Computed values

WC gives MgCd (P3m1) (+4.5% biaxial strain in the (0001) plane) (remark: doubtful: the k-mesh, or the interpolation on it, may be too coarse) a N(E) within ~0.2 eV of E<sub>F</sub> of 0.409 states/eV per atom. GLLB-SC predicts that cubic perovskite caesium tin bromide (uniaxial [110] strain of -1%) has an orientationally averaged effective hole mass (harmonic average) of 0.104 m_e. PBE+U predicts that Eu<sub>5</sub>Mn<sub>2</sub>C<sub>6</sub> (R-3m) has a unit-cell edge length a of 5.787 Å and a length of lattice vector c of 26.37 Å. PBE+D3(BJ) gives HfTiI<sub>8</sub> (P2) (uniaxial [010] strain of -0.5%) a computed electronic band gap of 1.00 eV. DFT-PBE gives HfNiSi (F-43m) (remark: doubtful) a static relative permittivity of 24.3. DFT-PBE gives PtNiGe<sub>2</sub> (Pmc2<sub>1</sub>) a N(E) within ~0.2 eV of E<sub>F</sub> of 0.281 states/eV per atom. PET-OMat-S (machine-learned potential) predicts that NaScBi<sub>2</sub>As<sub>2</sub> (Pmm2) has a bulk modulus B of 34 GPa. GFN1-xTB (tight binding) gives TaSi<sub>3</sub>Ge<sub>4</sub> (P-43m) (remark: without LO-TO splitting) a highest phonon wavenumber at q = 0 (without LO–TO splitting) of 332 cm-1. DFT (LDA) predicts that orthorhombic ZrTaGe₂ (Pmm2) (at p = 5 GPa) has a volume of 16.7 Å³ per atom. DFT-PBE predicts that Zn<sub>4</sub>Te<sub>3</sub>Se (Pm-3m) has a formation energy from the elements of -0.30 eV atom⁻¹. DFT-PBE gives Li3AgCl3Br (I4mm) (-1% uniaxial strain along [110]) a total energy per atom referenced to zero strain of 0.246 meV per atom and an axial stress under uniaxial loading (tensile positive) of -0.392 GPa. DFT-r2SCAN gives Pd<sub>4</sub>Se (P-42<sub>1</sub>c) (uniaxial [001] strain of +0.5%) a N(E) within ~0.2 eV of E<sub>F</sub> of 0.462 states/eV per atom, a total energy per atom referenced to zero strain of 0.100 meV per atom and an axial stress under uniaxial loading (tensile positive) of 0.377 GPa.